Calculated properties

compound	symmetry	case	method	result
monoclinic As2Se3	P2_1/c	Al interstitial	r2SCAN+rVV10	r_min(Al–Se), charge state q = -1 2.34 Å
MgZnSe2	P-4m2	Al on Zn's site, an ordered alloy	DD-RSH-CAM	r_min(Al–Se), charge state q = +1 2.39 Å; aluminum displacement from the lattice site in the +1 charge state 0.00 Å